Calculated properties

When breakdown of Al(C2H5)F already adsorbed on Al/Rh-terminated RhAl(110) into AlF* and C2H5* is calculated with rev-vdW-DF2, the Al-C bond length in the transition state (breaking bond) is 2.56 Å, the ν_imag of the transition state (magnitude, slab frozen) is 149 cm^-1, the net Bader charge on the adsorbate in the activated complex is 0.33 e and the zero-point energy correction to the forward activation energy is -0.05 eV.

When the reaction Al(C2H5)3* → Al(C2H5)2* + C2H5* on Al/Ni-terminated NiAl(110) precovered with 4.3 CO per nm² (slab area 0.94 × 10⁻¹⁴ cm² per cell) is calculated with rev-vdW-DF2, the Al-C bond length in the transition state (breaking bond) is 3.26 Å, the ν_imag of the transition state (magnitude, slab frozen) is 177 cm^-1, the net Bader charge on the adsorbate in the activated complex is 0.09 e and the zero-point energy correction to the forward activation energy is -0.05 eV.

When the bond scission of adsorbed AlH(CH3)2 that gives AlH(CH3)* and CH3* on the Al-terminated (110) surface of Al3Ta is calculated with rev-vdW-DF2, the Al-C bond length in the transition state (breaking bond) is 3.59 Å, the ν_imag of the transition state (magnitude, slab frozen) is 34 cm^-1, the net Bader charge on the adsorbate in the activated complex is -1.14 e and the zero-point energy correction to the forward activation energy is -0.05 eV.

When the fragmentation of surface-bound Al(CH3)3 into Al(CH3)2 and CH3 adsorbates on Al-terminated θ-CuAl2(001) after preadsorption of 4.1 × 10¹⁴ CH3/cm² (slab area 1.46 × 10⁻¹⁴ cm² per cell) is calculated with rev-vdW-DF2 (remark: the saddle has no imaginary mode on a rigid slab; the surface itself rearranges), the Al-C bond length in the transition state (breaking bond) is 2.25 Å, the net Bader charge on the adsorbate in the activated complex is -0.30 e and the zero-point energy correction to the forward activation energy is 0.01 eV.